DFT results

Ti2NbCo, thin (110)-oriented layer, around 8 Å in thickness, indices relative to the ordered structure's axes, outermost Co exchanged for Ir / LDA / density of states within about 0.2 eV of the Fermi energy: 1.082 states/eV per atom
(010)-oriented Ba2Si surface (#62), 10.5 Å thick film / HSEsol / calculated energy gap: 0.4 eV
La2Zn4GaAl3 (#21), La-site Y (Y_La), site fraction 1/6 / r2SCAN / density of states within about 0.4 eV of the Fermi energy: 0.280 states/eV per atom
PbCo2F6 (#162), neutral Pb self-interstitial (Pb_i), 27-atom simulation cell / B1WC / total spin moment ms of the cell: 18 μ_B / max. atomic spin moment ms: 2.735 μ_B
Sc4B7C (#25), middle pair / PBEsol / density of states within about 0.4 eV of the Fermi energy: 0.278 states/eV per atom / pair interaction energy (negative = attractive): 0.100 eV
(100)-oriented TiS surface (#109), 11.2 Å thick film / PBEsol / specific surface energy: 2.1 J/m2
KRbSn2SO2 (C2/m) / MACE-MPA-0 (machine-learned potential) / incompressibility: 21 GPa
(001)-oriented LaPt2Zn4 surface (#136), 10.5 Å thick film / r2SCAN / WF: 4.0 eV
Ti2MnSe3S3 (#8) / r2SCAN / density of states within about 0.4 eV of the Fermi energy: 0.257 states/eV per atom / spin polarisation near the Fermi level: 28.95 % / max. atomic spin moment ms: 3.179 μ_B
purple plague (AuAl2), (311) facet, 16.3 Å thick film / r²SCAN+SOC / specific surface energy: 1.7 J/m2
Mg2SeI2, 2D slab / MS2 / ionization energy: 6.4 eV
(010)-oriented IrF4 surface (#43), 14.3 Å thick film / HSE06 / net spin moment: 0.3 μB/atom
(11-20)-oriented CoPtNiSi3 surface (#160), 7.4 Å thick film / rMS-RPBEl (remark: doubtful: it includes the strain energy of another functional's geometry) / specific surface energy: 1.6 J/m2
CaMgCu (P4/nmm), (100) surface, 8.5 Å film / SG4 / WF: 3.2 eV
antiferrodistortive SrTiO3, Sr-site Rh (Rh_Sr), site fraction 1/8 / N12 / total spin moment ms of the cell: 3 μ_B / max. atomic spin moment ms: 2.181 μ_B
(110)-oriented TiNbMnRu surface (#99), 15.0 Å thick film / HSE06 / WF: 4.5 eV